Simulation summary

When tetragonal CuAg5 (P4/mmm) is calculated with optB88-vdW, the V/N is 17 Å3/atom.

When MgHg2ZnTe4 (P3m1) is calculated with GW (G0W0 from r2SCAN), the theoretical bandgap is 0.8 eV.

We ran vdW-DF3-opt1 on cubic Laves phase Rh2La and found that its lowest ω_opt(Γ) (< 0 if imaginary) is 62.28 cm^-1.

We ran DFT (PBEsol) on tetragonal AuBaGe3 (I4mm) and found that its resistivity–mean free path product in the basal plane is 14.69 10⁻¹⁶ Ω m², its ρ0 × λ (∥ c) is 62.01 10⁻¹⁶ Ω m², its polycrystalline Poisson's ratio ν (Hill average) is 0.286, its longitudinal wave velocity of the polycrystalline aggregate is 3.824 km/s, its polycrystalline shear wave velocity is 2.093 km/s and its ΘD (elastic) is 247.8 K.

When tetragonal Sn2HgMgP4 (I-4) is calculated with HSE06 hybrid DFT, the V/N is 25 Å3/atom.

When tetragonal AlGa2InP4 (P-42m) is calculated with DFT (PBEsol), the lowest ω_opt(Γ) (< 0 if imaginary) is 78.19 cm^-1, the ⟨ε∞⟩ is 10.21 and the mean long-wavelength refractive index is 3.196.

We ran r2SCAN+SOC on tetragonal Y2NBi (P4/nmm) (+1% biaxial strain in the (110) plane) and found that its theoretical bandgap is 0.0 eV.

We ran HSE06 hybrid DFT on tetragonal ScNi2Ge2 (I4/mmm) and found that its V/N is 15 Å3/atom.